First-principles data

| formula | symmetry | method | lowest optical-branch frequency at the BZ center (negative for an imaginary mode) [1/cm] |
|---|---|---|---|
| Fe2Co3Si | P-3m1, #164 | SevenNet-l3i5 (machine-learned potential) | 81.02 |